Computed values

Q: What does ωB97M-V/SMD//B3LYP-D4 give for the intermediate in the aqueous oxidation of the Si-Si bond of Si(OH)3-SiH2SiH3 (a cluster model of silicon) by H2O2 (3 further explicit waters, etchant at 1 mol/L, multistep oxidation; at this point: adduct)?
A: The WBI(Si–Si_leaving) is 0.83, the q_IAO(central Si) is 1.53 e and the IAO partial charge of the leaving silicon atom is 0.10 e.

Q: What does r2SCAN molecular dynamics give for one impact of a neutral 50 eV Ar atom on (100)-oriented Si0.5Ge0.5 (2×1 surface reconstruction, termination of 1 Cl/dimer atom) (impinging along the normal, aimed 0.1 Å from the highest Si, with the line 0.64 Å from an Cl atom 1.9 Å over the top and 0.10 Å from an Si atom in the top level, surface at 0 K, depths below the host's highest atom (above it negative)) (remark: one trajectory, not a mean)?
A: The instantaneous projectile kinetic energy (t = 0.8 fs) is 50.01 eV, the instantaneous projectile kinetic energy (t = 5 fs) is 49.93 eV, the instantaneous projectile kinetic energy (t = 9.2 fs) is 48.97 eV, the instantaneous projectile kinetic energy (t = 13.5 fs) is 42.88 eV, the instantaneous projectile kinetic energy (t = 18.5 fs) is 23.32 eV and the instantaneous projectile kinetic energy (t = 26 fs) is 13.58 eV.

Task: estimate the LAK on r2SCAN geometries result for monoclinic β-Ga2O3 (C2/m) with 2.5% of the Ga atoms replaced by Ta (9.5×10²⁰ cm⁻³) (uncharged dopants in a regular array, each next to 6 oxygen atoms, r2SCAN lattice as before doping, mirror-only site symmetry, SOC ignored) (remark: not checked against measurements).
Answer: Ta character of the CBM 19 % and Ec(minority spin) − Ec(majority spin) 0.106 eV

Q: What does rev-vdW-DF2 give for SiH3Cl(ad) → SiH2Cl(ad) + H(ad) on Co/Si-terminated CoSi(100) precovered with 13.7 × 10¹⁴ Si atoms/cm² (A = 1.17 nm²) (remark: not checked against measurements)?
A: The ΔE_rxn (species adsorbed separately) is -0.96 eV.

Q: What does ωB97X-D3(BJ) give for the pre-reaction complex of the gas-phase protolysis RuCl4 + (CH3)2NNH2 → Ru(CH3N(CH3)NH)Cl3 + HCl (spin multiplicity 1)?
A: The r(H–Cl) for the bond made in the reaction is 2.54 Å and the bond order (Mayer) of the H–Cl bond formed on going from reactants to products is 0.04.

Task: estimate the r2SCAN ΔSCF on r2SCAN+rVV10 geometries result for a W atom (in F5W; bonded to 5 F, and to 2 O of the surface) of the adsorbed product of the step WF6 → WF5* + F* on bare, unpassivated (-111) surface of the monoclinic polymorph of HfO2 (adsorbed at a surface density of 0.76 × 10¹⁴ per cm²) (remark: not checked against measurements; the product may have lower forms; less sure for a transition metal in a compound).
Answer: initial-state W 4f7/2 chemical shift referenced to W bonded to 6 F atoms in the free WF6 molecule -1.19 eV

Task: estimate the r2SCAN+rVV10 result for the removal of one surface atom as GeF(g) on (2×1)-reconstructed Ge(100) with one H on every dimer atom after H→F exchange of 1.6 per nm² (cell area 1.28 nm²) (remark: not checked against measurements; an upper bound).
Answer: removal energy at the easiest site found, with any ligands taken from the surface 5.01 eV

Task: estimate the r2SCAN-D4/SMD//B3LYP-D4 with 12 explicit outer waters result for the reaction [Cr(C2H8N2)(H2O)4]³⁺ + C2H8N2 ⇌ [Cr(C2H8N2)2(H2O)2]³⁺ + 2 H2O in aqueous solution (ligand, in any protonation state: ethylenediamine) (remark: the same calculation in ωB97M-V/SMD missed its lab check; the method's mean absolute error on like measurements is 2.9 log units; a structure keeps a stray imaginary mode).
Answer: log K for binding at 25 °C 9.3